Computed values

crystal & symmetry & theory & result \\
\hline
Hf4GeAs & P4/mcc, no. 124 & r²SCAN & Re εr at 633 nm wavelength 5.4; imaginary part of the dielectric function at 633 nm 19 \\
Be2Cs2O3 & P2_1/c, no. 14 & r²SCAN & electron DOS effective mass 0.46 mₑ; effective DOS Nc (T = 300 K) 7.9e+18 cm^-3; energy difference between the first and second conduction bands 1.10 eV; mh* 8.3 mₑ; hole DOS effective mass 15 mₑ; hole effective density of states (Nv) at 300 K 1.4e+21 cm^-3 \\